Computed values

| formula | symmetry | system | theory | remark | result |
|---|---|---|---|---|---|
| rhombohedral NbLiO3 | No. 161 | C incorporated on the Nb sublattice (CNb) | HSE | a further charge may be stable; not checked against measurements | highest stable charge state 3 e; q_min (lowest stable charge state) -1 e |
| S diffusion toward the bulk at the Ir(111) surface | - | 1.7 sulfur atoms nm⁻², surface to subsurface (depth ≤ 2.15 Å), most stable site in each region | RPBE + harmonic transition-state theory on rescaled rev-vdW-DF2 geometries and vibrations | not checked against measurements | lg(k/s⁻¹) at 200 °C -31.1; lg(k/s⁻¹) at 300 °C -23.4; lg(k/s⁻¹) at 400 °C -18.1 |
| gaseous CrMe | - | name: methylchromium | ωB97M-V without VV10//ωB97X-D3(BJ) | not checked against measurements | mean static electronic polarisability 10.9 Å3 |
| single Ir atom on S-deficient freestanding monolayer 1H-MoS2, one S atom removed from the top surface | - | - | HSE06+rVV10 on r2SCAN+rVV10 geometries | not checked against measurements | activation energy for passing through the sheet from above, starting from the landing site 3.98 eV; permeation barrier through the sheet from the lower side, relative to the adsorption site where the atom lands 1.68 eV |
| clean TiN (100) facet | - | reaction MoCl5 → MoCl4* + Cl* at a full inhibitor layer of butanethiol (bound by BuSH → C4H9S* + ½ H2; 5.6 per nm²), less one molecule per cell,, 1.78 nm² supercell | rev-vdW-DF2//r2SCAN+rVV10 | not checked against measurements; other bonds change too; the inhibitors move aside, over an unknown barrier; the reference layer relaxed to a lower form | ΔE_rxn (separated reactants → adsorbed products) -2.22 eV |
| amorphous HfO2 between TiN(001) electrodes with 5.2 more O per nm² | - | N atom (bonded to 6 Ti at 2.11 to 2.14 Å; 3.5 Å from the defect's centre; 4.3 Å into the electrode from the electrode's outer plane) at interstitial H (3.2 Å into the electrode from the electrode's outer plane) in a stack | LAK ΔSCF on r2SCAN geometries | atoms' shifts narrowly missed their lab check; one small model of the interface; the stack has a lower, rebuilt form | N 1s binding energy relative to the Fermi level, calibrated to one measured line 397.15 eV; N 1s core-level shift relative to the mean binding energy inside the defect-free electrode -0.09 eV |
| underdense amorphous InGaZnO4 of density 5.24 g/cm³ | - | Ga atom (bonded to 4 O; 2.79 Å from the defect) at an O vacancy holding one H (charge -1; as H on metal; the missing O was bonded to 2 In and 1 Zn; nearest metals In at 1.6 Å, In at 1.8 Å, Zn at 2.2 Å, Zn at 2.6 Å and In at 3.4 Å) | r²SCAN | not checked against measurements; a learned potential made the glass; metals trap two of the electrons, and in HSE06 such forms are almost never as stable as charge +1; without the cell's charged background, about 0.2 eV higher per unit of positive charge; with the core hole its sign may differ | Ga 1s BE shift (initial state only) vs. mean Ga BE of the defect-free film -0.27 eV; ΔE_B(Ga 1s, initial state) with respect to the same site in the defect-free cell -0.18 eV |
| Re3N | No. 187 | r2SCAN-relaxed structure | r2SCAN + Boltzmann transport with a constant mean free path | not checked against measurements | relative resistivity change in a transverse magnetic field (orbital effect, averaged over three axes, B times mean free path of 100 T nm) 0.19 %; relative resistivity change in a transverse magnetic field (orbital effect, averaged over three axes, B times mean free path of 1000 T nm) 8.8 %; orbital Δρ/ρ (B ∥ I, three-axis average, Bℓ = 100 T nm) 0.049 %; orbital Δρ/ρ (B ∥ I, three-axis average, Bℓ = 1000 T nm) 2.3 % |
| the gas-phase dissociation WOS⁺ → WS⁺ + O | - | - | ωB97M-V//ωB97X-D3(BJ) | not checked against measurements | dissociation energy at 0 K 6.09 eV |
| clean molybdenum (110) surface | - | reaction MoO2Cl2 → MoO2Cl* + Cl* at a full inhibitor layer of N,N-dimethylaniline (bound by PhNMe2 → C8H10N* + ½ H2; 2.0 per nm²), 1.54 nm² supercell | rev-vdW-DF2//r2SCAN+rVV10 | not checked against measurements | ΔE_rxn (separated reactants → adsorbed products) -1.75 eV |
| amorphous Ta2O5 film surface with an areal OH density of 4.7/nm² | - | reaction O-H* + MoO2Cl2 → O-MoO2Cl* + HCl at a full inhibitor layer of (dimethylamino)trimethylsilane (bound by SiMe3(NMe2) + H* → SiC3H9* + C2H7N; 3.9 per nm²), less one molecule per cell,, at a gas pressure of 10 Pa, in a 1.27 nm² simulation cell | transition-state theory on HSE06-D3(BJ)//r2SCAN+rVV10 | not checked against measurements; one patch of a glass that a learned potential made; the slab has a lower form; with estimated vibrations | Arrhenius activation energy E_a with the adsorbed state as initial state, T = 400 °C 0.79 eV; lg(k/s⁻¹) for the reaction starting from the adsorbed state, 400 °C 7.3; log10(k_−1/s⁻¹) for the reverse step at 400 °C 8.7; log10 of the reaction probability per impingement at T = 400 °C -3.5 |
| reaction Ta(NH3)Cp(CO)2* → TaCp(CO)2* + NH3* on N-terminated ε-TaN(10-11) | - | - | rev-vdW-DF2 | this method missed its lab check; a bond is so stretched that an adsorbate may be little more than its pieces; a pose with a barely broken bond is lower; the barrier may be far too high, as the path may not begin at the reactant's lowest pose; only an estimate, as no saddle converged | energy barrier for the surface reaction from the adsorbed initial state 0.26 eV |